DFT results

- Pt3CuAl4 (R3, rhombohedral), cadmium-on-copper substitution (Cd_Cu), sublattice concentration 1/4: r²SCAN energy of substitution 1.35 eV
- PNbS4 (I-4, tetragonal), molybdenum-on-niobium substitution (Mo_Nb), sublattice concentration 1/8: r²SCAN+D3(BJ)-ATM energy of substitution 1.12 eV
- Pd2Te2SeS (Pm), P substituting for Se, 1 in 4: MACE-MPA-0 (machine-learned potential) energy of substitution 0.60 eV
- BaSiN2 (P21/c), S substituting for N (4-fold site), 1 in 16: RPBE (remark: doubtful: it includes the strain energy of another functional's geometry) energy of substitution 2.37 eV
- Ti2AlC MAX phase (P63/mmc), Ta substituting for Ti, 1 in 16: PBE (remark: doubtful: it includes the strain energy of another functional's geometry) energy of substitution 0.05 eV
- BaMn2P2 (I4/mmm, tetragonal), carbon-on-phosphorus substitution (C_P), sublattice concentration 1/10: PBEsol energy of substitution 1.91 eV
- Al3In (I4/mmm, tetragonal), cadmium-on-aluminum substitution (Cd_Al) (site 2 of 2), sublattice concentration 1/24: PET-MAD-S 1.6 (machine-learned potential) energy of substitution 0.14 eV
- Sb2Se3, tin-on-antimony substitution (Sn_Sb) in a sheet, sublattice concentration 1/14: SevenNet-l3i5+D3(BJ) (machine-learned potential) energy of substitution -0.37 eV
- Ga3V3N8 (P-6, hexagonal), carbon-on-nitrogen substitution (C_N) (next to 3 V), sublattice concentration 1/16: PBE (remark: doubtful: it includes the strain energy of another functional's geometry) energy of substitution 3.26 eV
- Fe3Si (Fm-3m), Al substituting for Si, 1 in 8: PET-OMat-S (machine-learned potential) energy of substitution 0.49 eV
- rhombohedral perovskite KNbO3, titanium-on-niobium substitution (Ti_Nb), sublattice concentration 1/7: PBE energy of substitution 1.54 eV
- GaAlNAs (Pmm2, orthorhombic), silicon-on-nitrogen substitution (Si_N), sublattice concentration 1/8: PBE energy of substitution 1.10 eV